[r2SCAN+rVV10] wurtzite AlN with In on 16.7% of the cation sites and La on 16.7% of the cation sites, stress-free, one quasi-random Al32In8La8N48 cell: effective coordination of Al atoms = 3.9, average bond length of Al = 1.920 angstrom, effective coordination of In atoms = 4.0, average bond length of In = 2.151 angstrom, effective coordination of La atoms = 4.1, average bond length of La = 2.356 angstrom